Computed values

HSE06 hybrid DFT run on N on O's site near the interface of amorphous HfO2 on amorphous InGaZn4O7, 0.8 Å into the amorphous InGaZn4O7 from interface 2, at a site bonded to 1 Hf + 1 In + 2 Zn (remark: one site in one model; the glass itself may hold the carrier; includes a wider rearrangement of the stack; not converged with the cell's size; this method missed its lab check) finished: (+4/-1) charge transition level above the a-InGaZn4O7 VBM = 2.16 eV, trap level (+4/-1) below EC of a-InGaZn4O7 = 0.31 eV, (+4/-1) charge transition level above the a-HfO2 VBM = 2.18 eV, trap level (+4/-1) below EC of a-HfO2 = 3.37 eV